Computed values

Hf3Rh2Ta (110) surface in P4/mmm, tetragonal, 6.9 Å thick film / DFT-HSE06 (remark: doubtful: it includes the strain energy of another functional's geometry) / surface energy σ: 1.98 J/m^2
ordered ZnS0.25Se0.75 (11-20) surface in P3m1, trigonal, 9.8 Å thick film / PBEsol+D3(BJ) (remark: doubtful: it includes the strain energy of another functional's geometry) / surface energy σ: 0.68 J/m^2
Sr2CoWO6 in I4/m, (100) surface, 8.3 Å film / r2SCAN+rVV10 (remark: not the ground state) / surface energy σ: 1.46 J/m^2
Ga3Ge2Sc3Zn (10-10) surface in P-62m, hexagonal, 11.8 Å thick film / r2SCAN+D3(BJ) / surface energy σ: 1.28 J/m^2
InGaAs2 in R-3m, (11-20) surface, 5.8 Å film / PET-MAD-S 1.6 (machine-learned potential) / surface energy σ: 0.52 J/m^2
CsSe3Te (001) surface in P21/c, monoclinic, 6.5 Å thick film / DFT-HSE06 / surface energy σ: 0.16 J/m^2
rubidium copper trichloride (100) surface in I4/mmm, tetragonal, 10.2 Å thick film / MACE-MPA-0 (machine-learned potential) / surface energy σ: 0.08 J/m^2
MnRh5Cu2 in I4/mmm, (100) surface, 7.5 Å film / PET-OMat-S (machine-learned potential) / surface energy σ: 2.11 J/m^2
CuRh5 (110) surface in P4/mmm, tetragonal, 7.6 Å thick film / DFT-r2SCAN / surface energy σ: 2.55 J/m^2
Ca4Mg (001) surface in I4/m, tetragonal, 10.0 Å thick film / PET-OMat-S (machine-learned potential) / surface energy σ: 0.46 J/m^2
Ru4Ti3Zn (11-20) surface in R-3m, rhombohedral, 6.4 Å thick film / PET-MAD-S 1.6 (machine-learned potential) / surface energy σ: 2.68 J/m^2
AsPd2Te (100) surface in P21/c, monoclinic, 8.1 Å thick film / HSE12s (remark: doubtful: it includes the strain energy of another functional's geometry) / surface energy σ: 0.27 J/m^2
MoN3Y (001) surface in C2/c, monoclinic, 8.6 Å thick film / DFT-HSE06 (remark: doubtful: it includes the strain energy of another functional's geometry) / surface energy σ: 1.54 J/m^2
AuBa2Cu (010) surface in Amm2, orthorhombic, 9.1 Å thick film / DFT-HSE06 (remark: doubtful: it includes the strain energy of another functional's geometry) / surface energy σ: 0.50 J/m^2
AlBaHSn (11-20) surface in P3m1, trigonal, 4.6 Å thick film / r2SCAN+rVV10 (remark: doubtful: it includes the strain energy of another functional's geometry) / surface energy σ: 0.87 J/m^2
Mo2NbW (110) surface in F-43m, cubic, 4.5 Å thick film / MACE-MPA-0 (machine-learned potential) / surface energy σ: 2.62 J/m^2
NiZnAl4 in I41/amd, (110) surface, 8.2 Å film / BEEF-vdW (remark: doubtful: it includes the strain energy of another functional's geometry) / surface energy σ: 1.31 J/m^2
F6FeY (001) surface in Fm-3m, cubic, 12.3 Å thick film / PBEsol+SOC (remark: doubtful: it includes the strain energy of another functional's geometry) / surface energy σ: 0.57 J/m^2
Cu4GaY5 (110) surface in P4/mmm, tetragonal, 7.3 Å thick film / r2SCAN+D3(BJ) (remark: doubtful: it includes the strain energy of another functional's geometry) / surface energy σ: 1.41 J/m^2
PtNi4Cu4 in I4/mmm, (100) surface, 7.6 Å film / EAM (force field) / surface energy σ: 2.04 J/m^2
TiNbAlN in P-6m2, (11-20) surface, 6.0 Å film / SevenNet-l3i5 (machine-learned potential) / surface energy σ: 1.77 J/m^2
B3TaTi (001) surface in Cmcm, orthorhombic, 9.2 Å thick film / HSE03 (remark: doubtful: it includes the strain energy of another functional's geometry) / surface energy σ: 3.96 J/m^2
V5MnRu4 in P4/mmm, (110) surface, 8.3 Å film / DFT-r2SCAN / surface energy σ: 2.64 J/m^2
Sr3RhN3 in P63/m, (0001) surface, 7.9 Å film / CHGNet 0.3.0 (machine-learned potential) / surface energy σ: 0.25 J/m^2